DFT results

## trigonal Pb6S3Se2Te [#156]
HSE06 results
computed smallest direct gap: 1.607 eV
hole mass (harmonic mean over directions): 0.415 m_e

## rhombohedral Ca2AuN [#160]
r2SCAN results
computed smallest direct gap: 0.980 eV